crystal; space group; observed; functional; remark; result
Cs2CrCl5·4H2O; C2/c; -; r2SCAN+U; -; "shortest O–H bond length 0.98 Å; shortest Cr–O bond length 1.99 Å; shortest H–Cl bond length 2.06 Å; shortest Cr–Cl bond length 2.31 Å; shortest Cs–Cl bond length 3.52 Å"
BaPb2Cl6; P-31m; -; r2SCAN+rVV10; -; "Bader volume averaged over Ba sites 28.4 Å³; Bader volume averaged over Pb sites 24.1 Å³; Bader volume averaged over Cl sites 36.9 Å³"
NbV2Sb; Ama2; -; r2SCAN; -; cell volume per atom 16.1 Å3/atom
CsPmCdTe3; Cmcm; -; r2SCAN+rVV10; 4f levels left out; "energy above the convex hull 0.0 meV per atom; theoretical density 5.63 g/cm³; spin-orbit-corrected formation energy per atom -1.307 eV atom⁻¹"
TaMoPt2; Pmm2; -; r2SCAN; -; ΔH_f -0.53 eV atom⁻¹
Ca3Cu4Al2; C2/m; -; r2SCAN; -; "plasma energy 4.13 eV; RMS Fermi velocity 5.23 ×10⁵ m/s; λ × ρ_0 17.1 ×10⁻¹⁶ Ω m²; min. plasma freq. 2.56 eV; plasma frequency along the direction where it is highest 5.25 eV; figure of merit ρλ along the optimal transport axis 11.8 ×10⁻¹⁶ Ω m²"
Hf2CS; R3m; -; r2SCAN; -; incompressibility 184 GPa
Ni3Pt2Al4; C2/m; -; r2SCAN; -; "avg. Bader charge (Ni) -0.76 e; avg. Bader charge (Pt) -2.77 e; avg. Bader charge (Al) 1.96 e"
Y5Cu4Ag; P4/mmm; -; r2SCAN; -; bulk resistivity times mean free path along the axis where the product is largest 15.8 ×10⁻¹⁶ Ω m²
SrSbS2F; P-1; -; r2SCAN+rVV10; -; "avg. Bader charge (Sr) 1.65 e; avg. Bader charge (Sb) 1.23 e; avg. Bader charge (S) -1.01 e; avg. Bader charge (F) -0.86 e"
Y2Ga2GeSi; Amm2; -; r2SCAN; -; "plasma energy 4.32 eV; RMS Fermi velocity 6.93 ×10⁵ m/s; λ × ρ_0 19.4 ×10⁻¹⁶ Ω m²; min. plasma freq. 3.37 eV; plasma frequency along the direction where it is highest 4.92 eV; figure of merit ρλ along the optimal transport axis 14.5 ×10⁻¹⁶ Ω m²"
C15H7FO2; P-1; -; r2SCAN+rVV10; -; E(VB) − E(VB−1) 0.27 eV
CeRhGe; Pnma; -; r2SCAN; -; "zz component of the Rh electric-field-gradient tensor in its principal axis system -2.13 ×10²¹ V/m²; EFG asymmetry parameter η at the Rh site 0.80; zz component of the Ge electric-field-gradient tensor in its principal axis system -4.81 ×10²¹ V/m²; EFG asymmetry parameter η at the Ge site 0.77; size of the Ge NMR quadrupolar coupling C_Q 22.8 MHz; highest Ge NQR frequency 3.61 MHz"
CoPtSi4; R-3m; -; r2SCAN; -; "R(450 nm) 35 %; R(550 nm) 35 %; R(633 nm) 35 %; R(650 nm) 36 %"
Sr2Rh2O7; Fd-3m; -; r2SCAN; -; net spin moment 0.36 μB per atom
Nb2V3P2; C2/m; -; r2SCAN; -; "Re(ε) at 633 nm -0.17; imaginary dielectric function ε_2(633 nm) 25"
Tl2UBr2Cl4; C2/m; -; r2SCAN+U; -; net spin moment 0.22 μB per atom
La2CuGe3; Pmm2; -; r2SCAN; -; "Fermi-level DOS projected onto La 5d orbitals (per eV per La atom) 0.78; Fermi-level DOS projected onto La 4f orbitals (per eV per La atom) 0.085; Fermi-level DOS projected onto Cu 3d orbitals (per eV per Cu atom) 0.087; Fermi-level DOS projected onto Ge 4s orbitals (per eV per Ge atom) 0.045; Fermi-level DOS projected onto Ge 4p orbitals (per eV per Ge atom) 0.19"
CsNiUS3; Cmcm; -; r2SCAN+rVV10; -; ΔH_f -1.49 eV atom⁻¹
Sc3AuAl3Si2; P-62m; -; r2SCAN; -; "zz component of the Sc electric-field-gradient tensor in its principal axis system 0.66 ×10²¹ V/m²; EFG asymmetry parameter η at the Sc site 0.44; size of the Sc NMR quadrupolar coupling C_Q 3.51 MHz; highest Sc NQR frequency 0.736 MHz; zz component of the Al electric-field-gradient tensor in its principal axis system -0.50 ×10²¹ V/m²; EFG asymmetry parameter η at the Al site 0.02"
V6Si5; Ibam; V6Si5 (Ti6Ge5 type, Immm): density 5.09 g/cm³; r2SCAN; -; "shear modulus 131 GPa; elastic modulus 315 GPa; negative ratio of transverse to axial strain 0.21; theoretical density 5.21 g/cm³; hydrostatic bulk modulus 178 GPa; A_U 0.09"
AlSnAsO6; P-31c; -; r2SCAN; -; "theoretical E_g^dir 2.65 eV; theoretical band gap with SOC 2.60 eV"
Ti2FeCo3; R-3m; -; r2SCAN; -; "zz component of the Co electric-field-gradient tensor in its principal axis system -6.38 ×10²¹ V/m²; EFG asymmetry parameter η at the Co site 0.10; size of the Co NMR quadrupolar coupling C_Q 64.8 MHz; highest Co NQR frequency 13.9 MHz"
LaOSe; Cmce; -; r2SCAN; -; "single-crystal elastic constant C11 128 GPa; single-crystal elastic constant C12 53.8 GPa; single-crystal elastic constant C13 53.7 GPa; single-crystal elastic constant C22 159 GPa; single-crystal elastic constant C23 65.8 GPa; single-crystal elastic constant C33 161 GPa"